Calculated properties

According to ωB97M-V//ωB97X-D3(BJ), the gas-phase oxidative addition of CH$_3$OH to Ni(CO)$_3$ to form NiH(CH$_3$O)(CO)$_3$ (remark: this method missed its lab check on transition metals' reaction enthalpies; the path may end in a higher isomer of the product) has a reaction enthalpy at 298 K of 118.7 kJ/mol, a Gibbs energy of reaction at 100 °C and 1 bar of 174.8 kJ/mol, a Gibbs energy of reaction at 200 °C and 1 bar of 190.5 kJ/mol, a Gibbs energy of reaction at 300 °C and 1 bar of 206.1 kJ/mol and a Gibbs energy of reaction at 400 °C and 1 bar of 221.5 kJ/mol.

According to vdW-DF2, F$_2$ on θ-TaN(0001) with a full NH layer in place of the next N layer (coverage 1.12 per nm², reacted: split into 2 × F (on Ta), 1 F-F bond opened) (remark: not checked against measurements; an idealized termination) has a reactive adsorption energy from the gas (negative if exothermic) of -7.98 eV.